Calculated properties

With HSE06, we obtain for interstitial Zn in rhombohedral perovskite LaAlO$_3$ (remark: a lower state may be missing; this method missed its lab check on levels) an emission width at 300 K (hole capture at charge +1) of 0.60 eV. Calculations on substitutional Ru on the Al site in ordered Ga$_{0.25}$Al$_{0.75}$P (space group No. 215) (alloy with an ordered atomic arrangement) with DD-RSH-CAM yield an emission width at 300 K (electron capture at charge +1) of 0.29 eV. Calculations on substitutional Pd on the Mg site in ordered Mg$_{0.5}$Zn$_{0.5}$Se (space group No. 115) (alloy with an ordered atomic arrangement) with DD-RSH-CAM yield an emission width at 300 K (hole capture at charge -1) of 0.33 eV. Calculations on substitutional Ru on the Sc site in cubic Sc$_2$O$_3$ (space group No. 206) (site 8a, first coordination shell 6 × O, average site–O distance 2.12 Å) with HSE06 yield an emission width at 300 K (electron capture at charge +1) of 0.67 eV. Calculations on substitutional Bi on the Se site in hexagonal CdSe with DD-RSH-CAM (remark: this method missed its lab check on levels) yield an emission width at 300 K (hole capture at charge -1) of 0.32 eV. Calculations on substitutional Ir on the Te site in paratellurite (TeO$_2$) with HSE06 yield an emission width at 300 K (electron capture at charge 0) of 0.67 eV. With DD-RSH-CAM, we obtain for vanadium (V, which isn't a vacancy) on Al's site in GaAl7N8 (space group Cm) (an ordered alloy, on the 4b site with 4 N neighbours at a mean 1.89 Å) (remark: this method missed its lab check on levels) an emission width at 300 K (electron capture at charge +1) of 0.71 eV. Calculations on Ge on Cd's site in Mg3CdTe4 (space group P-43m) (an ordered alloy) with DD-RSH-CAM yield an emission width at 300 K (electron capture at charge +1) of 0.35 eV. With HSE06, we obtain for substitutional Re on the Ti site in tetragonal PbTiO$_3$ an emission width at 300 K (hole capture at charge +1) of 0.68 eV. Calculations on interstitial P in ordered AlSb$_{0.5}$As$_{0.5}$ (space group No. 115) (alloy with an ordered atomic arrangement) with HSE06 (remark: a lower state may be missing; this method missed its lab check on levels) yield an emission width at 300 K (hole capture at charge -1) of 0.30 eV. With HSE06, we obtain for substitutional Ca on the In site in ordered In$_{0.25}$Al$_{0.75}$P (space group No. 215) (alloy with an ordered atomic arrangement) (remark: not converged with the cell's size; a lower state may be missing; not checked against measurements) an emission width at 300 K (electron capture at charge 0) of 0.30 eV. With DD-RSH-CAM, we obtain for substitutional Rh on the C site in Si$_2$CN$_4$ (space group No. 41) an emission width at 300 K (hole capture at charge -1) of 0.83 eV. With DD-RSH-CAM, we obtain for substitutional vanadium on the In site in ordered In$_{0.25}$Al$_{0.75}$As (space group No. 215) (alloy with an ordered atomic arrangement) (remark: this method missed its lab check on levels) an emission width at 300 K (hole capture at charge -1) of 0.27 eV. With DD-RSH-CAM, we obtain for substitutional Li on the Mo site in hexagonal MoTe$_2$ an emission width at 300 K (electron capture at charge 0) of 0.18 eV. Calculations on substitutional Ge on the S site in ordered ZnSe$_{0.25}$S$_{0.75}$ (space group No. 215) (alloy with an ordered atomic arrangement) with HSE06 yield an emission width at 300 K (hole capture at charge -1) of 0.38 eV. With DD-RSH-CAM, we obtain for substitutional Ba on the Sn site in inverse spinel Zn$_2$SnO$_4$ (space group No. 91) an emission width at 300 K (hole capture at charge -1) of 0.63 eV. With DD-RSH-CAM, we obtain for substitutional Pb on the Ga site in ordered Ga$_{0.5}$Al$_{0.5}$Sb (space group No. 115) (alloy with an ordered atomic arrangement) (remark: not converged with the cell's size; a charge may not be stable; this method missed its lab check on levels) an emission width at 300 K (hole capture at charge 0) of 0.19 eV. With DD-RSH-CAM, we obtain for substitutional Ir on the Ge site in ordered GeSe$_{0.75}$S$_{0.25}$ (space group No. 2) (ordered alloy, 2i site coordinated by 1 S and 2 Se, mean distance 2.53 Å) (remark: a charge may not be stable) an emission width at 300 K (electron capture at charge +1) of 0.29 eV. Calculations on Sc on Al's site in Al7BN8 (space group Cm) (an ordered alloy, on the 4b site with 4 N neighbours at a mean 1.90 Å) with HSE06 yield an emission width at 300 K (hole capture at charge -1) of 0.75 eV. With HSE06, we obtain for substitutional Sb on the Ti site in rhombohedral BaTiO$_3$ (space group No. 160) (remark: this method missed its lab check on levels) an emission width at 300 K (hole capture at charge 0) of 0.67 eV. Calculations on substitutional Ir on the Pb site in ordered PbZr$_{0.5}$Ti$_{0.5}$O$_3$ (space group No. 160) (site 3a, first coordination shell 9 × O, average site–O distance 2.77 Å) with DD-RSH-CAM (remark: a lower state may be missing) yield an emission width at 300 K (electron capture at charge 0) of 0.63 eV. Calculations on substitutional W on the Zn site in zinc-blende ZnS with DD-RSH-CAM yield an emission width at 300 K (electron capture at charge +2) of 0.39 eV. Calculations on substitutional Mn on the Si site in hafnon (HfSiO$_4$) with DD-RSH-CAM (remark: this method missed its lab check on levels) yield an emission width at 300 K (hole capture at charge -2) of 0.89 eV. Calculations on interstitial Ta in ordered Mg$_{0.125}$Zn$_{0.875}$Se (space group No. 216) (alloy with an ordered atomic arrangement) with DD-RSH-CAM (remark: a lower state may be missing; this method missed its lab check on levels) yield an emission width at 300 K (electron capture at charge +3) of 0.28 eV.